First-principles data

| Compound | Case | Functional | Remark | Et − Ev (+1/0), a-InGaZnO₄ [eV] |
|---|---|---|---|---|
| near-interface oxygen vacancy in a-SiO₂/a-InGaZnO₄, structural model 2 | 0.5 angstroms inside the InGaZnO₄ (amorphous) from interface 2 | HSE | one site in one model; a metastable level; the defect moves or rebonds away from this site; this method missed its lab check | 1.26 |